Calculated properties

| crystal | symmetry | system | experiment | method | calculated band gap [eV] |
|---|---|---|---|---|---|
| sodium indium ruthenium hydride (NaInRuH6) | P312, No. 149 | - | - | DD-PBE0 | 3.8 |
| Mg2 O1 S1 | Cm, No. 8 | - | - | HSE06 hybrid DFT | 3.3 |
| intermetallic ZrRhNiCu | Pmmm, No. 47 | under uniaxial strain of +1.5% in the [001] direction | - | HSE06 hybrid DFT | 0.0 |
| tantalum gallium germanide (Ta4GaGe) | I422, No. 97 | - | - | DFT (PBEsol) | 0.0 |
| Mg2SiGeO6 | C2/m | - | - | HSE06 hybrid DFT | 5.7 |
| RhCu2In | I-4m2 | on the lattice of RhZn2In | - | SCAN | 0.0 |
| S2 Te1 Zn3 | I212121, No. 24 | biaxially strained by +3% in the (001) plane | - | mTASK | 2.1 |
| cesium gold iodide (Cs3AuI2) | I4/mmm, No. 139 | same cell size and shape as Rb3AuI2 | - | HSE06 hybrid DFT | 3.3 |
| cadmium aluminum telluride (CdAl2Te4) | P-42m, No. 111 | - | - | revTPSS | 1.6 |
| gold aluminum rhodium sulfide (Au3AlRh2S6) | C2/m, No. 12 | - | - | MGGAC | 1.7 |
| ordered Mg0.25Hg0.75Se0.25S0.25Te0.5 | Pm, No. 6 | - | - | HSEsol | 0.4 |
| Ge2 Nb1 O6 Sc1 | Amm2, No. 38 | - | - | GW (G0W0@PBE) | 4.5 |
| intermetallic Ca2Cu3 | P-3m1, No. 164 | - | - | HISS | 0.0 |
| C2 S1 Ta3 | P63/mmc, No. 194 | - | - | HSE06 hybrid DFT | 0.0 |
| Br1 Ca1 O6 Rh1 | P312, No. 149 | same cell size and shape as CaRhO6I | - | DFT (PBEsol) | 0.3 |
| intermetallic Hf4Cr | I4/m, No. 87 | same cell size and shape as Hf4W | - | HSE06 hybrid DFT | 0.0 |
| C2 Cr2 N1 Nb1 | Amm2, No. 38 | same cell size and shape as NbW2C2N | - | DFT (PBEsol) | 0.0 |
| intermetallic Mg3VRh4 | R-3m, No. 166 | - | - | HSE06 hybrid DFT | 0.0 |
| ZrSSe | P3m1 | - | ZrSSe (P-3m1): band gap = 1.46 eV (single crystal, n-type, approximate) | optB88-vdW | 0.6 |
| intermetallic Zr2Sn | P4/nmm, No. 129 | - | - | HSE06 hybrid DFT | 0.0 |
| ordered BaAl0.5Ga1.5O4 | P1, No. 1 | - | - | DD-RSH-CAM | 7.0 |
| ordered In0.5Ga0.5S0.75Se0.25 | P3m1, No. 156 | 3 GPa | - | HSE06+D3(BJ) | 1.7 |
| intermetallic Sc3Pd | Immm, No. 71 | - | - | HSE12s | 0.0 |
| intermetallic Nb2Ag | I4/mcm, No. 140 | - | - | r2SCAN meta-GGA | 0.0 |